According to derived from HSE06, and from the study of a defect (r²SCAN, against HSE06's band edges), interstitial H (H$_{i}$) in orthorhombic CsAlTiO$_4$ (cesium aluminum titanium oxide) (#33) has a ΔE$_f$(H⁺) for E$_F$ at the donor level of hydrogen of 2.08 eV.

At the r2SCAN level, a tetragonal Hf1 N1 Te1(001) slab (#129) shows a surface energy of 0.04 J/m^2.

At the r2SCAN level, Zn(IO3)2 (Pa-3) shows a density of 4.53 g cm⁻³, an energy relative to the most stable decomposition products of 38 meV per atom and a cohesive energy of 2.92 eV per atom. As measured, Zn(IO3)2 (phase not stated) has a density of 5.063 g/cm³ (278 K).

According to r²SCAN+rVV10, monoclinic Cu$_2$HfI$_6$ (copper hafnium iodide) (#7) has a formation energy from the elements of -0.66 eV per atom.

At the r²SCAN+rVV10 level, trigonal PdHfS$_2$ (palladium hafnium sulfide) (#156) shows a cell volume per atom of 19.0 Å3/atom.

According to r²SCAN+rVV10, Hg(HF)2(OH)F (P21/m) has a bulk modulus B$_0$ of 42 GPa.

According to r2SCAN, tetragonal ordered Mg$_{0.5}$Hg$_{0.5}$S (#122) has a cell volume per atom of 24.2 Å3/atom.

According to r2SCAN, elpasolite Cs2NaLaF6 has a bulk modulus B$_0$ of 35 GPa.

According to r2SCAN, an orthorhombic Co2 Cu1 Hf1 In1 Sn2 Ta2(110) slab (#44) (spin polarisation off) has a VBM depth below vacuum of 4.14 eV.

According to r2SCAN, monoclinic intermetallic NiIn (#12) has a density of 8.77 g cm⁻³, an energy relative to the most stable decomposition products of 63 meV per atom, a cohesive energy of 3.68 eV per atom and a Fermi-level density of states of 0.42 per eV per atom.

At the the study of a defect (r²SCAN, against HSE06's band edges) level, interstitial H in AgCu2TaTe2S2 (P2) shows a formation energy of the defect with the Fermi level at mid-gap, under growth conditions that favour it of 2.07 eV.

According to HSE06, WN2 (P-6m2) has a calculated band gap E$_g$ of 1.66 eV.

According to GLLB-SC, tetragonal PbSn$_2$O$_4$ (lead tin oxide) (#135) has a calculated GLLB-SC band gap of 0.61 eV.

At the r²SCAN+rVV10 level, monoclinic Mg6 N9 Nb1 Sb2 (#12) shows a cell volume per atom of 10.6 Å3/atom.

At the the study of a defect (r²SCAN, against HSE06's band edges, with one trapped carrier's self-interaction removed) level, Cd-site Ag (Ag$_{Cd}$) in orthorhombic Cd1 Li2 Se4 Si1 (#33) shows a formation energy of the defect with the Fermi level at mid-gap, under growth conditions that favour it of -0.04 eV.

According to r²SCAN+rVV10, rhombohedral ZnBeTe$_2$ (zinc beryllium telluride) (#160) has a density of 5.42 g cm⁻³, an energy relative to the most stable decomposition products of 28 meV per atom and a cohesive energy of 3.11 eV per atom.

According to r2SCAN, GdSc15O24 (C2) has a cell volume per atom of 12.1 Å3/atom.

According to r2SCAN, the (001) surface of CrNb2O3 (P4/mmm) has a surface energy of 1.78 J/m^2.

At the r2SCAN level, Hg3Zn2Be5Te10 (I-42d) shows a calculated min. direct gap of 1.62 eV.

At the r²SCAN, harmonic level, rhombohedral intermetallic Ca$_3$Pt$_2$ (#148) shows a r2SCAN frequency of the lowest optical mode at Γ (negative values denote imaginary frequencies) of 53 cm^-1, a r2SCAN maximum zone-center phonon frequency without the nonanalytic correction of 231 cm^-1, a min. cell-doubling phonon freq. (r2SCAN, imaginary as negative) of 36 cm^-1, a softest unstable phonon frequency calculated with the r2SCAN functional (negative, or 0 if there is none) of 0 cm^-1, an ω$_{max}$ (r2SCAN) of 235 cm^-1 and a phonon DOS centroid (r2SCAN) of 127 cm^-1.

According to r2SCAN, tetragonal intermetallic Ni$_3$Cu (#139) has a density of 9.31 g cm⁻³, an energy relative to the most stable decomposition products of 41 meV per atom, a cohesive energy of 4.41 eV per atom and a Fermi-level density of states of 0.83 per eV per atom.

According to r2SCAN, Zr4NbC5 (I4/m) has a magnetic moment of 0.00 μ_B/atom.

According to r2SCAN, a perovskite PrTiO$_3$(100) slab (remark: on (100), N next to Pr and Ti, H to O and Pr) has an E$_a$(NH$_3$* dissociation, r2SCAN) of 0.42 eV and a r²SCAN transition state energy for dissociative chemisorption of NH$_3$ of -0.56 eV.

At the r2SCAN level, tetragonal BaTa$_2$O$_6$ (barium tantalum oxide) (#123) shows a cell volume per atom of 14.1 Å3/atom.

At the r2SCAN level, tetragonal Co$_2$TaGe (cobalt tantalum germanide) (#139) shows a formation energy from the elements of -0.17 eV per atom.

According to r²SCAN+D4, orthorhombic ordered Bi$_2$Se$_{1.5}$S$_{1.5}$ (#26) has a density of 7.24 g cm⁻³ and an energy relative to the most stable decomposition products of 12 meV per atom.

At the evGW0 level, hexagonal C7 Ge1 Si6 (#173) shows a calculated band gap E$_g$ of 3.57 eV.

According to r2SCAN, a monoclinic Ag1 Cd7 Ga1 Mg23 O32(100) slab (#8) (remark: may be polar) has a surface energy of 1.25 J/m^2.

At the r2SCAN level, Ba3Si6O12N2 (P-3) shows a formation energy from the elements of -2.93 eV per atom.

According to r2SCAN, orthorhombic intermetallic Zr$_{10}$Rh$_9$Bi$_{10}$ (#21) has an elastic shear modulus of 53 GPa and a Young's modulus E of 140 GPa.

At the HSE06 level, tetragonal Ca1 Li2 S4 Si1 (#121) shows a calculated min. direct gap of 3.71 eV and a density of 2.26 g cm⁻³.

At the r2SCAN level, rhombohedral As6 Ca1 He1 Ru6 Sc4 (#160) (spin polarisation off) shows a cell volume per atom of 16.3 Å3/atom.